Calculated properties

gaseous S(OH)(OtBu), name: (tert-butoxo)(hydroxo)sulfur; G0W0@ωB97X-D3(BJ)//ωB97X-D3(BJ); binding energy of occupied level 1 (counted from the highest, with levels of like energy grouped): 8.8 eV; binding energy of occupied level 2 (counted from the highest, with levels of like energy grouped): 10.9 eV; binding energy of occupied level 3 (counted from the highest, with levels of like energy grouped): 11.4 eV; binding energy of occupied level 4 (counted from the highest, with levels of like energy grouped): 12.6 eV; binding energy of occupied level 5 (counted from the highest, with levels of like energy grouped): 13.2 eV; binding energy of occupied level 6 (counted from the highest, with levels of like energy grouped): 13.3 eV
gaseous TaCl2Br, name: bromodichlorotantalum; G0W0@ωB97X-D3(BJ)//ωB97X-D3(BJ) (remark: not checked against measurements; a ground state's spin is unsure); binding energy of occupied level 1 (counted from the highest, with levels of like energy grouped): 7.5 eV; binding energy of occupied level 2 (counted from the highest, with levels of like energy grouped): 8.7 eV; binding energy of occupied level 3 (counted from the highest, with levels of like energy grouped): 11.1 eV; binding energy of occupied level 4 (counted from the highest, with levels of like energy grouped): 11.6 eV; binding energy of occupied level 5 (counted from the highest, with levels of like energy grouped): 12.3 eV; binding energy of occupied level 6 (counted from the highest, with levels of like energy grouped): 12.7 eV
gaseous SnCl3(acac), name: (acetylacetonato)trichlorotin; G0W0@ωB97X-D3(BJ)//ωB97X-D3(BJ); binding energy of occupied level 1 (counted from the highest, with levels of like energy grouped): 9.9 eV
gaseous Ni(vtms)(CO)2, name: dicarbonyl(vinyltrimethylsilane)nickel; G0W0@ωB97X-D3(BJ)//ωB97X-D3(BJ) (remark: not checked against measurements); binding energy of occupied level 1 (counted from the highest, with levels of like energy grouped): 8.1 eV; binding energy of occupied level 2 (counted from the highest, with levels of like energy grouped): 8.1 eV; binding energy of occupied level 3 (counted from the highest, with levels of like energy grouped): 8.3 eV; binding energy of occupied level 4 (counted from the highest, with levels of like energy grouped): 8.4 eV; binding energy of occupied level 5 (counted from the highest, with levels of like energy grouped): 10.3 eV; binding energy of occupied level 6 (counted from the highest, with levels of like energy grouped): 10.9 eV
gaseous YCl3(OMe2), name: trichloro(dimethyl ether)yttrium; G0W0@ωB97X-D3(BJ)//ωB97X-D3(BJ) (remark: not checked against measurements); binding energy of occupied level 1 (counted from the highest, with levels of like energy grouped): 11.2 eV; binding energy of occupied level 2 (counted from the highest, with levels of like energy grouped): 11.4 eV; binding energy of occupied level 3 (counted from the highest, with levels of like energy grouped): 11.9 eV; binding energy of occupied level 4 (counted from the highest, with levels of like energy grouped): 12.3 eV; binding energy of occupied level 5 (counted from the highest, with levels of like energy grouped): 12.7 eV; binding energy of occupied level 6 (counted from the highest, with levels of like energy grouped): 14.6 eV
gaseous SnEt3, name: triethyltin; G0W0@ωB97X-D3(BJ)//ωB97X-D3(BJ) (remark: not checked against measurements); binding energy of occupied level 1 (counted from the highest, with levels of like energy grouped): 7.3 eV; binding energy of occupied level 2 (counted from the highest, with levels of like energy grouped): 9.2 eV; binding energy of occupied level 3 (counted from the highest, with levels of like energy grouped): 9.5 eV; binding energy of occupied level 4 (counted from the highest, with levels of like energy grouped): 12.4 eV; binding energy of occupied level 5 (counted from the highest, with levels of like energy grouped): 12.6 eV; binding energy of occupied level 6 (counted from the highest, with levels of like energy grouped): 12.8 eV
gaseous LaCl3(OMe2), name: trichloro(dimethyl ether)lanthanum; G0W0@ωB97X-D3(BJ)//ωB97X-D3(BJ) (remark: not checked against measurements); binding energy of occupied level 1 (counted from the highest, with levels of like energy grouped): 10.9 eV; binding energy of occupied level 2 (counted from the highest, with levels of like energy grouped): 11.2 eV; binding energy of occupied level 3 (counted from the highest, with levels of like energy grouped): 11.7 eV; binding energy of occupied level 4 (counted from the highest, with levels of like energy grouped): 12.5 eV; binding energy of occupied level 5 (counted from the highest, with levels of like energy grouped): 14.3 eV; binding energy of occupied level 6 (counted from the highest, with levels of like energy grouped): 15.3 eV
gaseous AuCl(N2), name: chloro(dinitrogen)gold; G0W0@ωB97X-D3(BJ)//ωB97X-D3(BJ) (remark: not checked against measurements); binding energy of occupied level 1 (counted from the highest, with levels of like energy grouped): 10.2 eV; binding energy of occupied level 2 (counted from the highest, with levels of like energy grouped): 10.7 eV; binding energy of occupied level 3 (counted from the highest, with levels of like energy grouped): 12.0 eV; binding energy of occupied level 4 (counted from the highest, with levels of like energy grouped): 13.0 eV; binding energy of occupied level 5 (counted from the highest, with levels of like energy grouped): 13.0 eV; binding energy of occupied level 6 (counted from the highest, with levels of like energy grouped): 17.8 eV
gaseous SnCl2(NMe2), name: dichloro(dimethylamido)tin; G0W0@ωB97X-D3(BJ)//ωB97X-D3(BJ) (remark: not checked against measurements); binding energy of occupied level 1 (counted from the highest, with levels of like energy grouped): 8.9 eV; binding energy of occupied level 2 (counted from the highest, with levels of like energy grouped): 10.5 eV; binding energy of occupied level 3 (counted from the highest, with levels of like energy grouped): 10.8 eV; binding energy of occupied level 4 (counted from the highest, with levels of like energy grouped): 10.8 eV; binding energy of occupied level 5 (counted from the highest, with levels of like energy grouped): 11.2 eV; binding energy of occupied level 6 (counted from the highest, with levels of like energy grouped): 11.3 eV
gaseous In(NEtMe)3, name: tris(ethylmethylamido)indium; G0W0@ωB97X-D3(BJ)//ωB97X-D3(BJ); binding energy of occupied level 1 (counted from the highest, with levels of like energy grouped): 7.5 eV
gaseous WF5(SMe), name: pentafluoro(methanethiolato)tungsten; G0W0@ωB97X-D3(BJ)//ωB97X-D3(BJ) (remark: not checked against measurements); binding energy of occupied level 1 (counted from the highest, with levels of like energy grouped): 10.5 eV; binding energy of occupied level 2 (counted from the highest, with levels of like energy grouped): 11.5 eV; binding energy of occupied level 3 (counted from the highest, with levels of like energy grouped): 13.7 eV; binding energy of occupied level 4 (counted from the highest, with levels of like energy grouped): 14.5 eV; binding energy of occupied level 5 (counted from the highest, with levels of like energy grouped): 14.8 eV; binding energy of occupied level 6 (counted from the highest, with levels of like energy grouped): 14.9 eV
gaseous SiCl3(StBu), name: (tert-butanethiolato)trichlorosilane; G0W0@ωB97X-D3(BJ)//ωB97X-D3(BJ); binding energy of occupied level 1 (counted from the highest, with levels of like energy grouped): 9.7 eV; binding energy of occupied level 2 (counted from the highest, with levels of like energy grouped): 11.1 eV; binding energy of occupied level 3 (counted from the highest, with levels of like energy grouped): 11.6 eV; binding energy of occupied level 4 (counted from the highest, with levels of like energy grouped): 11.7 eV; binding energy of occupied level 5 (counted from the highest, with levels of like energy grouped): 12.1 eV; binding energy of occupied level 6 (counted from the highest, with levels of like energy grouped): 12.6 eV